Simulation summary

Lu2N [R-3m], on the lattice of Sc2N by r²SCAN -> resistivity times mean free path, ρλ (in the basal plane) 9.875 10⁻¹⁶ Ω m², resistivity times mean free path, ρλ (along c) 29.32 10⁻¹⁶ Ω m²
Mg2Pd3Sn [P-3m1] by GGA-PBEsol -> resistivity times mean free path, ρλ (in the basal plane) 9.504 10⁻¹⁶ Ω m², resistivity times mean free path, ρλ (along c) 10.38 10⁻¹⁶ Ω m², Poisson's ratio (Hill average) 0.363, longitudinal speed of sound in a polycrystal 4.513 km/s, transverse speed of sound in a polycrystal 2.091 km/s, elastic Debye temperature 277.3 K
Zr2GaC [R3m] by N12 -> resistivity times mean free path, ρλ (in the basal plane) 13.52 10⁻¹⁶ Ω m², resistivity times mean free path, ρλ (along c) 62.74 10⁻¹⁶ Ω m²
tetragonal Ir2RhNb [P4/mmm], on the lattice of NbRhCo2 by r²SCAN -> resistivity times mean free path, ρλ (in the basal plane) 9.528 10⁻¹⁶ Ω m², resistivity times mean free path, ρλ (along c) 10.14 10⁻¹⁶ Ω m²
tetragonal Pt3CaB [P4mm] by GGA-PBEsol -> resistivity times mean free path, ρλ (in the basal plane) 17.28 10⁻¹⁶ Ω m², resistivity times mean free path, ρλ (along c) 12.91 10⁻¹⁶ Ω m², Poisson's ratio (Hill average) 0.399, longitudinal speed of sound in a polycrystal 4.095 km/s, transverse speed of sound in a polycrystal 1.682 km/s, elastic Debye temperature 227.8 K
tetragonal AgScMg4 [P4/mmm] by GGA-PBEsol -> resistivity times mean free path, ρλ (in the basal plane) 10.48 10⁻¹⁶ Ω m², resistivity times mean free path, ρλ (along c) 19.92 10⁻¹⁶ Ω m², Poisson's ratio (Hill average) 0.266, longitudinal speed of sound in a polycrystal 5.064 km/s, transverse speed of sound in a polycrystal 2.858 km/s, elastic Debye temperature 343.6 K
rhombohedral Sc2LuN [R-3m] by r²SCAN -> resistivity times mean free path, ρλ (in the basal plane) 15.73 10⁻¹⁶ Ω m², resistivity times mean free path, ρλ (along c) 10.13 10⁻¹⁶ Ω m²
rhombohedral PtY2Te [R3m] by r²SCAN -> resistivity times mean free path, ρλ (in the basal plane) 45.47 10⁻¹⁶ Ω m², resistivity times mean free path, ρλ (along c) 60.66 10⁻¹⁶ Ω m²